First-principles data

Compound  Symmetry  Case  Theory  Result
delafossite CuGaO2  R-3m  V substituting for Ga, 25% V  DFT (r2SCAN)  unit cell dimension a 2.998 Å; unit-cell parameter c 17.12 Å; average distance from the dopant site to its 6 nearest neighbors 2.024 Å; atomic volume change ΔΩ/Ω0 1.215 %
MgPt2Ga  #194  -  DFT (r2SCAN)  unit cell dimension a 4.242 Å; unit-cell parameter c 8.522 Å
BaCu2P4  #70  As_P, 1 of 24 replaced  DFT (r2SCAN)  unit cell dimension a 5.452 Å; b lattice parameter 10.22 Å; unit-cell parameter c 19.00 Å; average distance from the dopant site to its 4 nearest neighbors 2.411 Å; atomic volume change ΔΩ/Ω0 0.736 %
Ba4Au3Zn  #25  -  DFT (r2SCAN)  unit cell dimension a 4.551 Å; b lattice parameter 4.899 Å; unit-cell parameter c 12.28 Å
Ca2NiZn7  #21  -  DFT (r2SCAN)  unit cell dimension a 5.734 Å; b lattice parameter 5.770 Å; unit-cell parameter c 10.78 Å
CdI2-type SiS2  -  Fe_Si, 1 of 9 replaced  r2SCAN+D3(BJ)  unit cell dimension a 3.277 Å; unit-cell parameter c 5.815 Å; average distance from the dopant site to its 6 nearest neighbors 2.293 Å; atomic volume change ΔΩ/Ω0 -0.436 %
Hf2TaSSe5  P3m1  -  r2SCAN+D3(BJ)  unit cell dimension a 3.644 Å; unit-cell parameter c 18.49 Å
CsAg2Br3  #63  -  DFT (r2SCAN)  unit cell dimension a 10.58 Å; b lattice parameter 13.57 Å; unit-cell parameter c 5.817 Å; crystallographic density Dx 4.678 g cm⁻³; mean nearest-neighbour (NN) spacing 2.868 Å; mean nearest-neighbour (NN) distance of bromine for a coordination number of 2 2.716 Å